1. Ti3ZnN (10-10) (P6_3/mmc), slab thickness = 19.6 Å: HSE06 DOS near E_F (about ±0.2 eV) 0.344 states/eV per atom
2. Nb2MoTe6 (C2/m), two-dimensional crystal, layer count 1: GAM DOS near E_F (about ±0.2 eV) 0.383 states/eV per atom
3. Hf2Nb2C3 (C2/m): r²SCAN+SOC DOS near E_F (about ±0.2 eV) 0.297 states/eV per atom
4. TiTa2 (110) (I4/mmm), slab thickness = 11.6 Å: TASK DOS near E_F (about ±0.2 eV) 1.406 states/eV per atom
5. PdZn3 (I4/mmm), (100) surface, 5.7 Å film: optB88-vdW DOS near E_F (about ±0.2 eV) 0.343 states/eV per atom
6. Ti3Co2Ga3 (P-62m), (10-10) surface, 11.4 Å film: LDA DOS near E_F (about ±0.2 eV) 0.745 states/eV per atom
7. MgHfZrPd (110) (P4mm), slab thickness = 6.9 Å: r2SCAN DOS near E_F (about ±0.2 eV) 0.915 states/eV per atom
8. HfCo2Al5 (100) (I4/mmm), slab thickness = 3.9 Å: r2SCAN DOS near E_F (about ±0.2 eV) 1.028 states/eV per atom